Compound & Space group & Case & Theory & Remark & Largest on-site spin moment [μB] \\
\hline
NiAsO4 & I41md & - & r2SCAN & - & 0.994 \\
clinopyroxene SrCoGe2O6 & - & (001) facet, d_slab = 7.9 Å & HSE12 & doubtful: the result may have an error that comes from the set-up or the analysis & 2.714 \\
HfMoO4 & Cmmm & (100) facet, d_slab = 10.0 Å & HSE12 & - & 1.566 \\
KUF6 & R-3 & (11-20) facet, d_slab = 11.5 Å & HISS & - & 0.854 \\
Mg4VO5 & I4/m & (001) facet, d_slab = 8.5 Å & r²SCAN+D3(BJ)-ATM & not the ground state & 2.376 \\
BaFeTeO6 & P312 & (11-20) facet, d_slab = 5.1 Å & HISS & - & 3.099 \\
Gadox (Gd2O2S) & - & (10-11) facet, d_slab = 5.9 Å & HISS & - & 6.922 \\
alpha-PbO & P4/nmm & Cr substituting for Pb, 1 in 16 & DD-r²SCANH & doubtful: differences from other cells or methods may come from unequal k-meshes, smearings or other settings & 3.125 \\